Q: What does DFT (PBEsol) give for Nb2S5 (Fdd2, no. 43)?
A: The lowest zone-centre optic mode frequency (negative when imaginary) is -45.91 cm^-1.